one Fe adatom at the triangular-microfaceted B step of the Rh(111) surface; PBEsol; distance to the nearest Rh atom (at the step's foot): 2.40 Å; Bader charge (at the step's foot): 0.52 e; magnitude of its Hirshfeld spin moment (at the step's foot): 3.28 μB